GeSi3O8 in C2, +2% biaxial strain in the (001) plane
functional: PBEsol
CBM effective mass: 0.62 m0

Au7In3 in No. 5
functional: PBE
mass per unit volume: 14.76 g cm⁻³
avg. NN distance rNN: 2.899 Å
a-axis lattice constant: 10.19 Å
b lattice parameter: 5.157 Å
length of lattice vector c: 8.035 Å
conventional unit cell angle β: 113.3 deg
lab value: Au7In3 (Au7In3 type, P-3): density = 15.79 g/cm³ (measured density)

ordered GeS0.5Se0.5, free-standing 2D crystal
functional: LDA
CBM depth below vacuum: 3.55 eV

Au3Cu2Ag3 in No. 115, -1.5% biaxial strain in the (001) plane
functional: PBE
a-axis lattice constant: 3.979 Å
length of lattice vector c: 8.246 Å
mass per unit volume: 13.25 g cm⁻³
avg. NN distance rNN: 2.814 Å
shortest Cu nearest-neighbour distance: 2.814 Å
longest Cu–X distance (X = first-shell neighbor): 2.875 Å

ordered BaCuP0.5Sb0.5 in No. 187, +2% biaxial strain in the (0001) plane, other dimensions held
functional: PBEsol
remark: doubtful
DOS near EF (about ±0.2 eV): 0.199 states/eV per atom
total energy per atom referenced to zero strain: 8.702 meV atom⁻¹

BaZrPb2O7 in No. 74
functional: SevenNet-l3i5+D3(BJ) (machine-learned potential)
atomic volume: 14.8 Å³/atom

ordered Sr0.5Ca0.5FeO3 in No. 123, +3% biaxial strain in the (100) plane
functional: revPBE
DOS near EF (about ±0.2 eV): 0.208 states/eV per atom
near-EF spin polarization: -19.13 %
max. atomic spin moment ms: 3.071 μB

YSc2In2N5 in R-3m, -1% uniaxial strain along [1-100]
functional: PBEsol
strain averaged over the two transverse directions: 0.249 %

GeSn3S5Se3 in Pm
functional: PBE0@PBE
calculated Eg (direct): 1.868 eV

ordered InP0.875As0.125 in No. 42
functional: PBEsol
directionally averaged hole effective mass (harmonic mean): 0.090 m0

KNbSe3 in No. 160
functional: SevenNet-l3i5+D3(BJ) (machine-learned potential)
heat of formation: -0.77 eV atom⁻¹

TaWC2 in No. 166, -4.5% biaxial strain in the (10-10) plane
functional: PET-MAD-S 1.6 (machine-learned potential)
atomic volume: 10.2 Å³/atom

BeCdSi2P4 in I-4, at 4 GPa
functional: PBE
a-axis lattice constant: 5.316 Å
length of lattice vector c: 10.38 Å
mass per unit volume: 3.413 g cm⁻³
avg. NN distance rNN: 2.237 Å
shortest P nearest-neighbour distance: 2.183 Å
longest P–X distance (X = first-shell neighbor): 2.480 Å

CaPbHf2O6 in No. 123
functional: LDA
remark: doubtful
CBM effective mass: 0.47 m0

MoS3 (molybdenum trisulphide), free-standing 2D crystal, +1.5% uniaxial strain along a shortest lattice vector, other dimensions held
functional: PBE
avg. NN distance rNN: 2.198 Å
shortest S nearest-neighbour distance: 2.114 Å
longest S–X distance (X = first-shell neighbor): 2.863 Å

TiMoRu2 in No. 123
functional: AM05
heat of formation: -0.24 eV atom⁻¹

ferroelectric orthorhombic hafnium dioxide, +1.5% biaxial strain in the (001) plane, other dimensions held
functional: CHGNet 0.3.0 (machine-learned potential)
total energy per atom referenced to zero strain: 5.344 meV atom⁻¹
⟨σ∥⟩ (tension positive): 4.971 GPa

MoAl2 in No. 123
functional: PBE
calculated band gap: 0.00 eV
lab value: MoAl2 (phase not stated): band gap = 0 eV (metallic, no gap)

Li2DyIn in No. 225
functional: LDA
magnetic moment: 1.19 μB/atom

Mg3SSe2 in No. 156, -0.5% uniaxial strain along [11-20]
functional: GW (G0W0@PBE)
calculated band gap: 3.87 eV

TaNb2C3 in No. 38
functional: PBE
mass per unit volume: 9.586 g cm⁻³
avg. NN distance rNN: 2.270 Å
a-axis lattice constant: 2.876 Å
b lattice parameter: 3.055 Å
length of lattice vector c: 15.88 Å
⟨dNN⟩ (C site, 6-fold coordination): 2.276 Å

ordered InSe0.5S0.5 in No. 164
functional: vdW-DF
calculated Eg (direct): 0.626 eV

RuCoNi2Si8 in No. 10
functional: LAK
atomic volume: 13.5 Å³/atom

InSbPAs in Pmm2
functional: PET-OMat-S (machine-learned potential)
remark: doubtful: it relaxed to a cell whose proportions differ from the given one's by over 8%
lowest zone-center optical phonon frequency (negative if imaginary): 54.38 cm-1